Task: estimate the r2SCAN with half a core hole result for an O atom (neighbours Zn at 1.97 Å (which has 4 O), In at 2.23 Å (6 O), In at 2.26 Å (6 O), In at 2.27 Å (6 O)) in amorphous InGaZnO4 quenched at 3 K/ps (undefected host, quenched structure no. 4, broadening width 1 eV, energies corrected to reproduce the experimental peak in ZnO) (remark: not checked against measurements; a learned potential made the glass).
Answer: σ_peak (O K-edge absorption, 1st of 3 peaks) 1.37 Mb, σ_abs at O K-edge peak 2 of 3 0.92 Mb and photoabsorption cross-section σ at the 3rd of 3 O K-edge peaks 0.85 Mb